According to r2SCAN, an O atom (bonded to 2 In and 1 Ga at 1.82 to 2.14 Å) in amorphous indium gallium oxide with an atomic In:Ga ratio of 3:1 (quenched, defect-free, sample ID 8) (remark: such values missed their lab check; a learned potential made the glass) has an oxygen-17 quadrupolar coupling C_Q of 5.69 MHz and a ηQ of 0.53.
According to HSE06 on r²SCAN geometries, an O atom (bonded to 1 In and 3 Zn; 3.49 Å from the defect) at interstitial H (charge +1; as a hydroxyl; nearest metals Zn at 2.3 Å, Zn at 2.4 Å, Ga at 2.8 Å, Zn at 3.1 Å and Ga at 3.2 Å) in amorphous phase of In-Ga-Zn-O with 1:1:2 cation stoichiometry (remark: such values missed their lab check; a learned potential made the glass) has an oxygen-17 quadrupolar coupling C_Q of 2.26 MHz.
According to HSE06 on r²SCAN geometries, an O atom (bonded to 2 Ga and 1 Zn; 3.21 Å from the defect) at an O vacancy (charge 0; the missing O was bonded to 2 Ga and 1 Zn; nearest metals Ga at 1.4 Å, Ga at 1.7 Å, Zn at 2.3 Å, Ga at 3.1 Å and Ga at 3.1 Å) in amorphous gallium zinc oxide with an atomic Ga:Zn ratio of 2:1 (remark: such values missed their lab check; a learned potential made the glass) has an oxygen-17 quadrupolar coupling C_Q of 5.32 MHz.
According to r2SCAN, an O atom (bonded to 4 Zn; 3.23 Å from the defect) at an O vacancy with one H 3.6 Å away (charge -1; as H on metal; the missing O was bonded to 1 In, 2 Ga and 1 Zn; the metals nearest to the vacant site are Ga at 1.3 Å, In at 1.7 Å, Zn at 2.7 Å, Ga at 3.1 Å and Zn at 3.3 Å) in amorphous phase of In-Ga-Zn-O with 2:1:3 cation stoichiometry (remark: such values missed their lab check; a learned potential made the glass; metals trap two of the electrons, and in HSE06 such forms are almost never as stable as charge +1) has an oxygen-17 quadrupolar coupling C_Q of 2.52 MHz and a ηQ of 0.51.
At the r2SCAN level, an O atom (neighbours Ga at 1.91 Å (which has 4 O), Zn at 2.05 Å (4 O), In at 2.27 Å (5 O), In at 2.32 Å (5 O); 2.73 Å from the defect) at an O vacancy (charge 0; the missing O was bonded to 3 In; nearest metals In at 1.7 Å, In at 1.9 Å, In at 2.0 Å, In at 3.6 Å and Zn at 3.7 Å) in amorphous phase of In-Ga-Zn-O with 3:1:1 cation stoichiometry (remark: such values missed their lab check; a learned potential made the glass) shows an oxygen-17 quadrupolar coupling C_Q of 3.62 MHz and a ηQ of 0.53.
According to HSE06 on r²SCAN geometries, an O atom (bonded to 3 Ga at 1.85 to 1.95 Å) (the highest in coupling of 3 such) in amorphous Ga2O3 (defect-free, quenched sample 6) (remark: such values missed their lab check; a learned potential made the glass) has an oxygen-17 quadrupolar coupling C_Q of 6.59 MHz.
At the LAK on r²SCAN geometries level, an O atom (bonded to 3 In and 1 Ga; 2.67 Å from the defect) at an O vacancy holding one H (charge +1; as H on metal; the missing O was bonded to 2 In and 2 Ga; nearest metals Ga at 1.9 Å, In at 2.3 Å, Ga at 2.5 Å, In at 2.8 Å and Ga at 3.6 Å) in amorphous In-Ga-Zn oxide (In:Ga:Zn = 2:3:1) (remark: such values missed their lab check; a learned potential made the glass) shows an oxygen-17 quadrupolar coupling C_Q of -1.54 MHz.
At the HSE06 on r²SCAN geometries level, an O atom (bonded to 3 In; 3.81 Å from the defect) at an O vacancy with one H 4.1 Å away (charge +1; as H on metal; the missing O was bonded to 4 In; the metals nearest to the vacant site are In at 2.2 Å, In at 2.3 Å, In at 2.5 Å, In at 2.7 Å and Zn at 2.9 Å) in amorphous indium zinc oxide with an atomic In:Zn ratio of 5:1 (remark: such values missed their lab check; a learned potential made the glass) shows an oxygen-17 quadrupolar coupling C_Q of 5.74 MHz.
According to HSE06 on r²SCAN geometries, an O atom (bonded to 3 Ga and 1 Zn; 3.13 Å from the defect) at interstitial H (charge -1; as a hydroxyl; nearest metals Ga at 2.4 Å, Ga at 2.5 Å, Ga at 2.6 Å, Ga at 2.6 Å and Ga at 2.9 Å) in amorphous gallium zinc oxide with an atomic Ga:Zn ratio of 5:1 (remark: such values missed their lab check; a learned potential made the glass; metals trap two of the electrons; includes a lasting rearrangement of the glass) has an oxygen-17 quadrupolar coupling C_Q of 2.29 MHz.
According to r2SCAN, an O atom (bonded to 1 In and 3 Zn; 2.73 Å from the defect) at an O vacancy holding two H (charge 0; as two H on metals; the missing O was bonded to 4 Zn; nearest metals Zn at 1.9 Å, Zn at 1.9 Å, Zn at 1.9 Å, Zn at 2.2 Å and Ga at 3.5 Å) in amorphous In-Ga-Zn oxide (In:Ga:Zn = 5:1:6) (remark: such values missed their lab check; a learned potential made the glass; the sign means little, as η is near 1) has an oxygen-17 quadrupolar coupling C_Q of -2.52 MHz and a ηQ of 0.92.
According to r2SCAN, an O atom (bonded to 1 Ga and 2 Zn at 1.81 to 1.92 Å) (the lower in coupling of 2 such) in amorphous gallium zinc oxide with an atomic Ga:Zn ratio of 1:5 (quenched, defect-free, sample ID 6) (remark: such values missed their lab check; a learned potential made the glass) has an oxygen-17 quadrupolar coupling C_Q of 4.20 MHz and a ηQ of 0.71.
At the r2SCAN level, an O atom (bonded to 3 In and 1 Ga at 1.90 to 2.65 Å) in amorphous indium gallium oxide with an atomic In:Ga ratio of 2:1 (quenched, defect-free, sample ID 8) (remark: such values missed their lab check; a learned potential made the glass; the sign means little, as η is near 1) shows an oxygen-17 quadrupolar coupling C_Q of 2.43 MHz and a ηQ of 0.93.
According to HSE06 on r²SCAN geometries, an O atom (bonded to 4 In; 3.77 Å from the defect) at interstitial H (charge -1; as H on metal; nearest metals In at 1.8 Å, In at 2.2 Å, Ga at 3.0 Å, Zn at 3.6 Å and In at 3.7 Å) in amorphous phase of In-Ga-Zn-O with 3:2:1 cation stoichiometry (remark: such values missed their lab check; a learned potential made the glass; usually not the lowest form at this charge; includes a lasting rearrangement of the glass) has an oxygen-17 quadrupolar coupling C_Q of -2.10 MHz.
According to r2SCAN, an O atom (bonded to 1 Ga and 2 Zn; 3.76 Å from the defect) at interstitial H (charge -1; as H on metal; nearest metals Zn at 1.7 Å, Ga at 1.8 Å, Zn at 3.1 Å, Zn at 3.2 Å and Ga at 3.2 Å) in amorphous gallium zinc oxide with an atomic Ga:Zn ratio of 1:1 (remark: such values missed their lab check; a learned potential made the glass; usually not the lowest form at this charge) has an oxygen-17 quadrupolar coupling C_Q of 4.14 MHz and a ηQ of 0.38.
According to LAK on r²SCAN geometries, an O atom (bonded to 3 Ga; 2.55 Å from the defect) at interstitial H (charge +1; as a hydroxyl; nearest metals Ga at 2.4 Å, Ga at 2.5 Å, Ga at 2.6 Å, Ga at 3.0 Å and Ga at 3.4 Å) in amorphous In-Ga oxide (In:Ga = 1:5) (remark: such values missed their lab check; a learned potential made the glass) has an oxygen-17 quadrupolar coupling C_Q of 3.42 MHz.
According to r2SCAN, an O atom (bonded to 3 Ga at 1.84 to 1.90 Å) in amorphous In-Ga oxide (In:Ga = 1:2) (defect-free, quenched sample 7) (remark: such values missed their lab check; a learned potential made the glass) has an oxygen-17 quadrupolar coupling C_Q of 6.14 MHz and a ηQ of 0.27.
At the HSE06 on r²SCAN geometries level, an O atom (bonded to 1 In and 3 Zn; 4.00 Å from the defect) at interstitial H (charge +1; as a hydroxyl; nearest metals Zn at 2.2 Å, Zn at 2.3 Å, Zn at 2.5 Å, Zn at 2.8 Å and Zn at 2.9 Å) in amorphous In-Zn oxide (In:Zn = 1:5) (remark: such values missed their lab check; a learned potential made the glass) shows an oxygen-17 quadrupolar coupling C_Q of 3.45 MHz.
According to r2SCAN, an O atom (bonded to 1 Ga and 3 Zn; 3.12 Å from the defect) at an O vacancy (charge 0; the missing O was bonded to 3 Ga; nearest metals Ga at 1.4 Å, Ga at 1.7 Å, Ga at 2.4 Å, Zn at 3.4 Å and Zn at 3.7 Å) in amorphous gallium zinc oxide with an atomic Ga:Zn ratio of 1:2 (remark: such values missed their lab check; a learned potential made the glass; includes a lasting rearrangement of the glass) has an oxygen-17 quadrupolar coupling C_Q of -1.94 MHz and a ηQ of 0.25.
According to r2SCAN, an O atom (bonded to 1 In and 2 Ga; 3.74 Å from the defect) at an O vacancy holding one H (charge -1; as H on metal; the missing O was bonded to 1 In and 2 Ga; nearest metals In at 1.8 Å, Ga at 1.8 Å, Ga at 2.4 Å, Ga at 3.2 Å and Ga at 3.3 Å) in amorphous phase of In-Ga-Zn-O with 1:4:1 cation stoichiometry (remark: such values missed their lab check; a learned potential made the glass; metals trap two of the electrons, and in HSE06 such forms are almost never as stable as charge +1) has an oxygen-17 quadrupolar coupling C_Q of 5.00 MHz and a ηQ of 0.23.
At the LAK on r²SCAN geometries level, an O atom (of a hydroxyl; neighbours Zn at 1.93 Å (which has 4 O), In at 2.27 Å (7 O), Zn at 2.36 Å (5 O); H at 0.986 Å; 0.99 Å from the defect) at interstitial H (charge -1; as a hydroxyl; nearest metals Zn at 2.2 Å, Zn at 2.4 Å, Zn at 2.5 Å, In at 2.7 Å and In at 2.7 Å) in amorphous indium zinc oxide with an atomic In:Zn ratio of 1:2 (remark: such values missed their lab check; a learned potential made the glass; metals trap two of the electrons, and in HSE06 such forms are almost never as stable as charge +1; includes a lasting rearrangement of the glass) shows an oxygen-17 quadrupolar coupling C_Q of -4.91 MHz and a ηQ of 0.52.
At the HSE06 on r²SCAN geometries level, an O atom (bonded to 1 Ga and 3 Zn; to 1 In, 1 Ga and 2 Zn without the defect; 3.44 Å from the defect) at interstitial H (charge -1; as a hydroxyl; nearest metals Zn at 2.6 Å, Zn at 2.6 Å, Zn at 2.6 Å, Ga at 2.7 Å and Zn at 2.7 Å) in amorphous phase of In-Ga-Zn-O with 1:3:6 cation stoichiometry (remark: such values missed their lab check; a learned potential made the glass; metals trap two of the electrons, and in HSE06 such forms are almost never as stable as charge +1; includes a lasting rearrangement of the glass) shows an oxygen-17 quadrupolar coupling C_Q of -2.21 MHz.
According to r2SCAN, an O atom (bonded to 1 In and 3 Zn; 2.90 Å from the defect) at an O vacancy (charge +2; the missing O was bonded to 1 In and 2 Zn; nearest metals Zn at 2.1 Å, Zn at 2.1 Å, In at 2.5 Å, In at 3.4 Å and Zn at 3.5 Å) in amorphous indium zinc oxide with an atomic In:Zn ratio of 1:1 (remark: such values missed their lab check; a learned potential made the glass) has an oxygen-17 quadrupolar coupling C_Q of -2.37 MHz and a ηQ of 0.55.
According to HSE06 on r²SCAN geometries, an O atom (bonded to 2 In and 1 Zn; 2.80 Å from the defect) at an O vacancy holding one H (charge -1; as H on metal; the missing O was bonded to 1 In, 2 Ga and 1 Zn; nearest metals Ga at 1.5 Å, Zn at 1.7 Å, In at 2.4 Å, Ga at 2.5 Å and Ga at 2.9 Å) in amorphous InGaZnO4 (remark: such values missed their lab check; a learned potential made the glass; it may ionize in a larger cell; metals trap two of the electrons, and in HSE06 such forms are almost never as stable as charge +1) has an oxygen-17 quadrupolar coupling C_Q of 4.94 MHz.
According to LAK on r²SCAN geometries, an O atom (bonded to 3 Ga; to 1 In and 3 Ga without the defect; 1.94 Å from the defect) at an O vacancy (charge 0; the missing O was bonded to 3 Ga; nearest metals Ga at 1.4 Å, Ga at 1.9 Å, Ga at 2.3 Å, In at 3.4 Å and Ga at 3.7 Å) in amorphous indium gallium oxide with an atomic In:Ga ratio of 1:1 (remark: such values missed their lab check; a learned potential made the glass) has an oxygen-17 quadrupolar coupling C_Q of 4.76 MHz.